ωB97X-D3(BJ) run on the gas-phase abstraction Mo((CH3)3CN)2Cl2 + CH3 → Mo(CH3C(CH2)(CH3)N)((CH3)3CN)Cl2 + CH4 (remark: a species has a lower, rearranged form) finished: Hirshfeld charge of Mo in the first product = 0.70 e